| Compound | System | Theory | Remark | Result |
|---|---|---|---|---|
| α-Al$_{2}$O$_{3}$(0001) (hydroxylated, bridging OH: 15.3 nm⁻²) | band of the O-H stretch of hydrogen-bonded OH bonded to two Al (2 modes per cell) at the reacting site before the step O-H* + HfI4 → O-HfI3* + HI, 1.4 nm² per periodic cell | DFT (PBEsol) | not checked against measurements | absolute IR intensity A per cell (E-field perpendicular to the surface) 0.6 km/mol |
| clean Ru(0001) surface | reaction Ru(cymene)(chd) → Ru(cymene)* + chd* (Ru(cymene)(chd) = (1,3-cyclohexadiene)(p-cymene)ruthenium) at a full inhibitor layer of acetylacetone (enol) (bound by Hacac → C5H7O2* + ½ H2; 2.5 per nm²), cell footprint 1.57 nm², gas pressure set to 10 Pa | transition-state theory on r2SCAN+rVV10 | not checked against measurements; from a constrained structure, not a true saddle; its electronic state is in doubt; the inhibitors move aside, over an unknown barrier; with estimated vibrations | log10 of the prefactor of the reaction from the adsorbed state in s⁻¹ at 250 °C 12.3; log10(k/s⁻¹) from the adsorbed state at 250 °C -21.9 |
| organosilicate glass (SiCOH) in porous form (methyl:Si = 2:3, cell formula Si$_{27}$C$_{18}$O$_{45}$H$_{54}$) | reaction Si-CH3 + H2 → Si-H + CH4 of one molecule with one Si-CH3 bond, attack on Si bonded to 3 O and 1 C, cleaving one typical 1.84 Å bond to C that carries 3 H and 1 Si, at 111°, 111° and 111° to that bond | rev-vdW-DF2 on r2SCAN+rVV10 geometries | barely checked against measurements; the glass is a bond-switching model; other bonds change too; probably about 0.2 eV too low, to judge by coupled cluster on molecules | E(TS) − E(free molecule) − E(empty glass) 3.00 eV; E$_{a}$ (from the molecule's lowest state next to the bond) 3.08 eV |
| InGaZnO$_{4}$ in the amorphous state | O atom (bonded to 2 Ga and 1 Zn; 3.89 Å from the defect) at an O vacancy (charge 0; the missing O was bonded to 2 Ga and 2 Zn; nearest metals Ga at 1.4 Å, Zn at 1.6 Å, Zn at 2.3 Å, Ga at 2.4 Å and Zn at 3.5 Å) | r2SCAN meta-GGA | such values missed their lab check; a learned potential made the glass | ¹⁷O quadrupole coupling constant (C_Q) 4.50 MHz; asymmetry parameter η of the electric field gradient tensor 0.76 |
| Si(100)-(2×1) with every dimer capped by one OH and one H, the OH groups aligned on one side of the row | O atom (in C3H6O2; bonded to H and C) of reacted EtCOOH (inserted into a surface Si-Si bond), areal coverage of 0.85 per square nanometer | r2SCAN on r2SCAN+rVV10 geometries | other products may be lower | Bader effective charge of oxygen in the ground state -1.23 e; final-state Bader charge of O, including the core-hole charge -0.81 e; Bader electrons gained by the adsorbate upon core-hole creation (overestimates the charge transfer) 0.28 |
| gaseous SeBr(NH2) | name: amidobromoselenium | ωB97M-V//ωB97X-D3(BJ) | - | Br 4p contribution to the orbital occupied by the extra electron in the fragmented anion 96 %; excess-electron orbital RMS radius, dissociated anion 1.6 Å |
| an O vacancy in a stack of monoclinic HfO2(010) between TiN(001) electrodes | 4.2 Å from the electrode's outer plane at interface 2, in the monoclinic HfO2, at a site bonded to 3 Hf, 9.4×10¹³ per cm² | LAK | one site in one model; includes another atom's leaving its site | Bader charge transfer from defect to electrode, in electrons gained by the electrode 0.55 |
| bare C54-TiSi2(001) | surface Si atom (bonded to 2 Si and 4 Ti, and to 2 Si of the adsorbate; 0.1 Å above the adsorbate-free surface's top heavy atom) beside intact adsorbed Si2H6, coverage 0.64 per nm² | r2SCAN+rVV10 | the thin slab distorts; the surface is metastable, as it has a lower form; partly dissociated, with a bond stretched by over 18%; at best metastable, as a reacted form is lower | minimum Si–Si bond length 2.52 Å; maximum Si–Si bond length 2.60 Å; d$_{min}$(Si–Ti) 2.58 Å; length of the longest silicon–titanium bond 2.86 Å; shortest bond length Si-Si (to the adsorbate) 2.39 Å; longest bond length Si-Si (to the adsorbate) 2.42 Å |
| gaseous MoCl5(OMe2) | name: pentachloro(dimethyl ether)molybdenum | ωB97X-D3(BJ) | - | center-to-ligand d$_{min}$(Mo–Cl) 2.217 Å; maximum Mo–Cl distance (central atom to ligand) 2.300 Å; Mo–O distance 2.271 Å; smallest ∠(Cl–Mo–Cl) 89 deg; maximum Cl-Mo-Cl angle 178 deg; smallest Cl–Mo–O valence angle 80 deg |
| single Co adatom on the Co_0.75Ta_0.25 surface alloy on Co(0001) (alloyed in the top layer only) | - | r2SCAN+rVV10 | this method missed its lab check on metal adatoms; the added element's arrangement is assumed | E$_{b}$ of the adatom relative to the free atom (negative = bound) -4.487 eV |
| CCCC adsorbed on Al-terminated γ-TiAl(110) | - | optB88-vdW//rev-vdW-DF2 | the same calculation in rev-vdW-DF2 missed its lab check | formation energy w.r.t. CH$_{4}$(g) + H$_{2}$(g) 5.44 eV |
| homogeneous gas-phase protolytic reaction between SiCl$_{4}$ and HI producing SiCl$_{3}$I and HCl | - | transition-state theory with Eckart tunneling on CCSD(T)//ωB97X-D3(BJ) | the same calculation in ωB97M-V missed its lab check on rates; its basis overbinds saddles with such heavy atoms, so the barrier is probably too low | decadic logarithm of the reaction rate constant in cm³ per molecule per second at 100 °C in the high-pressure limit -39.3; decadic logarithm of the reaction rate constant in cm³ per molecule per second at 200 °C in the high-pressure limit -33.6; decadic logarithm of the reaction rate constant in cm³ per molecule per second at 300 °C in the high-pressure limit -29.9; decadic logarithm of the reaction rate constant in cm³ per molecule per second at 400 °C in the high-pressure limit -27.3 |